Calculated properties

HSE06@PBE gives Si$_{2}$GeO$_{6}$ [C2] (+0.5% uniaxial strain along [010]) a calculated band-gap energy of 6.58 eV.